DFT results

Calculations on AgTe2Se (I4/mmm) (-1.5% uniaxial strain along [001]) with PBEsol yield an atomic volume of 25 Å^3/atom.